DFT results

- Mg2Ga2Te5 (space group #164): HSE06+D3 lattice thermal conductivity along a at 300 K by the Boltzmann equation in HSE06 4.23 W/(m K), lattice thermal conductivity along b at 300 K by the Boltzmann equation in HSE06 4.23 W/(m K), lattice thermal conductivity along c at 300 K by the Boltzmann equation in HSE06 1.10 W/(m K), share of the heat-carrying phonons' scattering that is by four-phonon collisions at 300 K by the Boltzmann equation in HSE06 14.5 %, lattice thermal conductivity in its best direction at 300 K by the Boltzmann equation in HSE06 4.23 W/(m K), free path beyond which half of the heat is carried at 300 K by the Boltzmann equation in HSE06 20.5 nm
- LaC (space group I4/mmm): r²SCAN+rVV10 density 6.20 g/cm³, energy above competing phases 514 meV/atom, cohesive energy 5.74 eV/atom, states at Fermi level 0.70 per eV per atom
- ordered Mg0.4Zn0.6Te (space group #5): DD-r²SCANH with spin-orbit coupling calculated band gap 2.79 eV
- HfAu (space group #129), (001) surface: r2SCAN work function 4.69 eV
- WRu2 (space group P21/m): r²SCAN+rVV10 shear modulus 156 GPa, Young's modulus 404 GPa
- ZnGaAsS (space group #160): HSE06 with spin-orbit coupling where it matters, over all directions electron effective mass 0.14 m_e
- CaNb2O4 (space group #57): HSE06 calculated least direct gap 2.40 eV, calculated band gap with spin-orbit coupling 2.14 eV, density 5.52 g/cm³, energy above competing phases 18 meV/atom
- AuSn3Se2 (space group #164): Meep, on r²SCAN+rVV10 wire-grid extinction ratio at 193 nm 10.4 dB, wire-grid transmittance at 193 nm 24 %